First-principles data

compound, symmetry, system, method, remark, result
cubic perovskite rubidium zinc fluoride, -, -, DFT-HSE06, -, calculated band gap 6.26 eV
BaSnAs, P21/m, -, DFT-PBEsol, doubtful: it relaxed to a cell whose proportions differ from the given one's by over 8%, lowest optical phonon at the zone centre (negative if imaginary) 31.73 cm⁻¹
MgAgAl4, #12, -, DFT-r2SCAN, -, lattice constant a 4.987 Å; lattice constant b 8.679 Å; lattice constant c 5.034 Å; density 3.885 g/cm³; mean distance to the nearest neighbour 2.848 Å; β of the conventional cell 109.6 °
Na4RaP2, #166, -, N12-SX, -, volume 25.5 Å³/atom
Zn4SnTe5, #166, -, rev-vdW-DF2, -, formation energy -0.21 eV/atom
Ti2Ta2N3, I4/mmm, -, DFT-HSE06, -, elastic constant C33 647.4 GPa; elastic constant C44 134.2 GPa; Poisson's ratio (Hill average) 0.268; longitudinal speed of sound in a polycrystal 7.001 km/s; transverse speed of sound in a polycrystal 3.943 km/s; elastic Debye temperature 585.6 K
Ca6ZrSe8, #225, -0.75% biaxial strain in the (001) plane, DFT-PBEsol, -, volume 26.0 Å³/atom
K2SnWO6, Fm-3m, -, DFT-PBEsol, -, static dielectric constant 19.7
SrCaPt3Zn, R3m, at 10 GPa, DFT-PBEsol, -, volume 17.4 Å³/atom
YCd2PO6, #148, -, GAM, -, hole mass (harmonic mean over directions) 3.727 m_e
InGaAl3Sb5, #160, -, DFT-PBEsol, -, formation energy -0.10 eV/atom
Sr4GeSe5, I4, -, DFT-PBEsol, -, hole mass (harmonic mean over directions) 0.875 m_e; shear modulus (Hill average) 26.47 GPa; Young's modulus (Hill average) 66.16 GPa; elastic constant C11 99.33 GPa; elastic constant C12 23.12 GPa
PtRhB2, #119, at 1.5 GPa, DFT-HSE06, -, calculated band gap 0.00 eV
ZrMo3C2N2, #47, on the lattice of ZrNb3C2N2, DFT-HSE06, -, density of states within about 0.2 eV of the Fermi level 0.529 states/eV per atom
Pb2VO4, #139, -, PBEsol+SOC, -, "density of states within about 0.2 eV of the Fermi level 0.311 states/eV per atom; largest spin moment on one atom 0.933 μB; largest orbital moment on one atom, in size 0.009 μB"
Nb2CrMn, #225, -1% uniaxial strain along [001], DFT-r2SCAN, -, "density of states within about 0.2 eV of the Fermi level 0.819 states/eV per atom; mean Fermi velocity 4.002 10⁵ m/s; energy relative to the unstrained cell 1.544 meV/atom; uniaxial stress, positive in tension -3.566 GPa"